Simulation summary

a single Cu adatom at a B step (with a triangular microfacet), with Ru in every second site of its edge, of Cu(111) was studied in r2SCAN+rVV10 (remark: this method missed its lab check on barriers; the added element's arrangement is assumed), where its energy barrier for adatom hops across the upper terrace equals 0.061 eV.
isolated Hf(ads) at step B (triangular microfacet) of Rh(111) was studied in RPBE (remark: the same calculation in r2SCAN+rVV10 missed its lab check on barriers), where its energy barrier for adatom hops across the upper terrace equals 0.294 eV, its ledge diffusion barrier, hopping at the foot of the step equals 0.363 eV, its descent saddle-point energy for the hop mechanism, relative to the upper-edge adsorption site equals 1.011 eV, its Ehrlich-Schwoebel (ES) barrier, hopping mechanism, as descent saddle minus terrace saddle equals 0.840 eV, its downhill exchange barrier at the step, from the upper edge equals 0.248 eV and its ESB for descent by exchange (descent transition state relative to terrace transition state) equals 0.077 eV.
Within RPBE, a single Zn adatom at a close-packed step of fcc Co(100) (remark: the same calculation in r2SCAN+rVV10 missed its lab check on barriers) is found to have an energy barrier for adatom hops across the upper terrace of 0.271 eV, a ledge diffusion barrier, hopping at the foot of the step of 0.231 eV, a descent saddle-point energy for the hop mechanism, relative to the upper-edge adsorption site of 0.338 eV, an Ehrlich-Schwoebel (ES) barrier, hopping mechanism, as descent saddle minus terrace saddle of 0.115 eV, a downhill exchange barrier at the step, from the upper edge of 0.886 eV and an ESB for descent by exchange (descent transition state relative to terrace transition state) of 0.663 eV.
a single In adatom at a close-packed step of Ni(100) was studied in RPBE (remark: the same calculation in r2SCAN+rVV10 missed its lab check on barriers), where its energy barrier for adatom hops across the upper terrace equals 0.220 eV, its ledge diffusion barrier, hopping at the foot of the step equals 0.181 eV, its descent saddle-point energy for the hop mechanism, relative to the upper-edge adsorption site equals 0.380 eV, its Ehrlich-Schwoebel (ES) barrier, hopping mechanism, as descent saddle minus terrace saddle equals 0.215 eV, its downhill exchange barrier at the step, from the upper edge equals 0.904 eV and its ESB for descent by exchange (descent transition state relative to terrace transition state) equals 0.739 eV.